compound  symmetry  system  lab value  theory  remark  E_f [eV atom⁻¹]
titanium indium nitride Ti2InN  R3m, rhombohedral  -  -  r2SCAN  -  -1.19
Hf-Pd-Ga compound Hf6PdGa2  P-62m, hexagonal  -  -  r2SCAN  -  -0.44
lanthanum palladium zinc germanide LaPdZnGe2  I-4m2, tetragonal  -  -  PET-OMAD-S (machine-learned potential)  -  -0.75
HfSeTe  P-3m1, trigonal  two-dimensional (2D) nanosheet, 1 layer  -  r2SCAN+rVV10  doubtful: it includes the strain energy of another functional's geometry  -1.18
HgAg2SI2  Cmc21, orthorhombic  -  -  HSE06  -  -0.41
Zr-Pt-Cu-Ag compound Zr2Pt12CuAg  I4/mmm, tetragonal  -  -  PET-OMAD-S (machine-learned potential)  -  -0.57
beta-tridymite silica  -  -  SiO2 (phase not stated): formation enthalpy = -910.9 kJ/mol, or -3.147 eV/atom (298 K)  LDA  doubtful: it includes the strain energy of another functional's geometry  -3.12
Ga3BNAs3  Cm, monoclinic  -  -  r2SCAN+rVV10  doubtful: it includes the strain energy of another functional's geometry  -0.15
ordered Cr3Sn0.75Si0.25  Fm-3, cubic  -  -  PBEsol  -  0.07
ordered In0.5Al0.5S  Ima2, orthorhombic  -  -  HSE06  -  -0.89
Au2SiO3  Cc, monoclinic  -  -  LDA  doubtful: it relaxed to a cell whose proportions differ from the given one's by over 8%  -1.32
niobium molybdenum tungsten selenide Nb2MoWSe8  Pmm2, orthorhombic  -  -  rVV10  -  -0.65
Fe2CoPt5Ni4  P1  -  -  HSE06  doubtful: it includes the strain energy of another functional's geometry  -0.37
Fe2Ni5  C2/m  -  -  PBEsol  -  -0.03
PbNi10SiAs2  I4/mmm, tetragonal  -  -  PBEsol  -  -0.21
MoRuAl4  Cmmm  -  -  PET-OMAD-S (machine-learned potential)  -  -0.37
Ca2RuCuZn6  C2/m  -  -  r2SCAN+SOC  doubtful: it includes the strain energy of another functional's geometry  -0.14
MgZr2ScRu2  I4mm  -  -  PET-MAD-S 1.6 (machine-learned potential)  -  -0.47
Pd-Ag-Ga compound Pd4Ag3Ga  I4/mmm, tetragonal  -  -  r2SCAN  -  -0.27
Ba2CdSb2  Ibam  -  -  HSE06  -  -1.02
Ti2NbIn  Fm-3m  -  -  OFR2  doubtful: it includes the strain energy of another functional's geometry  -0.14
Al2ZnSeTe3  P1, triclinic  -  -  PBEsol  -  -0.50
Pb7BaSi4O16  Pm, monoclinic  -  -  SCAN+rVV10  doubtful: it includes the strain energy of another functional's geometry  -2.22
La5RuTe4  I4/m  -  -  r2SCAN  -  -1.54
Sn3PdInNi6Sb  Pmm2, orthorhombic  -  -  vdW-DF2  -  -0.06
Sn2HfF8  C2/m  -  -  PET-MAD-S 1.6 (machine-learned potential)  doubtful: it includes the strain energy of another functional's geometry  -3.14
V-Mo compound VMo  Pmmn, orthorhombic  -  -  r2SCAN  -  -0.10
radium calcium antimonide RaCa2Sb2  P-3m1, trigonal  -  -  HSE06  -  -1.17
RbMnO4  Pnma  -  -  LDA  doubtful: it includes the strain energy of another functional's geometry  -1.69
Co-Ru-Cu-Al compound CoRuCuAl3  I4/mmm, tetragonal  -  -  PET-OMat-S (machine-learned potential)  -  -0.52
TaTi2HfS2Te5Se  Pm, monoclinic  -  -  r2SCAN+D3(BJ)  -  -1.01
Ag-Zn-Sn compound Ag2Zn2Sn  P4/mbm, tetragonal  -  -  PET-OMat-S (machine-learned potential)  -  0.02